Calculated properties

near-interface V_As at the cation-terminated In₀.₅Ga₀.₅As(001)/Al₂O₃ interface, 4.9 Å into the In0.5Ga0.5As from interface 1, the upper cation-terminated (001) face of In0.5Ga0.5As against Al2O3, at a site bonded to 2 Ga + 2 In | HSE06 (remark: one site in one model; this method missed its lab check) | isotropic hyperfine coupling constant A_iso of the 115In nucleus with the most spin density, charge state +2 1056.2 MHz